DFT results

* gaseous Ru(PF3)3⁻, doublet, anion of: tris(trifluorophosphine)ruthenium: ωB97X-D3(BJ) shortest Ru-P distance (center to ligand) 2.125 Å, longest Ru-P distance (center to ligand) 2.134 Å, smallest P-Ru-P angle 97 degrees, largest P-Ru-P angle 117 degrees
* gaseous Ru(PF3)4: PBE0-D3(BJ) shortest Ru-P distance (centre to ligand) 2.179 Å, longest Ru-P distance (centre to ligand) 2.231 Å, intrinsic atomic orbital charge on the central Ru -0.40 e, Bader charge on the central Ru -0.05 e